Calculated properties

Calculations on a single P adatom on Au(111) with r2SCAN+rVV10 yield a minimum adatom–Au distance in the ground-state adsorption geometry of 2.34 Å, a perpendicular height over the clean surface's highest atom, in the most favorable site of 1.54 Å, a Bader charge at the lowest-energy site of 0.19 e, an unsigned Hirshfeld spin moment of the adatom in its ground-state adsorption site of 0.00 μ_B and an E(hcp) − E(fcc) of 0.211 eV.